First-principles data

Formula & Method & Remark & Result \\
\hline
Ta2AlC/Si(111) interface & r2SCAN with HSE06 band edges & this method failed its lab check & n-type SBH 0.22 eV; p-type SBH 0.90 eV \\
Ag3Sn on β-Ga2O3(001) & r2SCAN with HSE06 band edges & this method failed its lab check & n-type SBH 1.19 eV; p-type SBH 3.00 eV \\
cubic YB12(100)/monoclinic Ca3WO6(010) Schottky contact & r2SCAN+rVV10 with HSE06 band edges & this method failed a lab check: a barrier's change between two metals on one substrate & n-type SBH 0.35 eV; p-type SBH 4.27 eV \\
a-Mg0.8Si0.2O1.2 on top of 1L-MoSe2 & r2SCAN with hybrid band edges & a learned potential made the glass; this method failed its lab check & electron injection barrier 2.784 eV; hole injection barrier 2.032 eV \\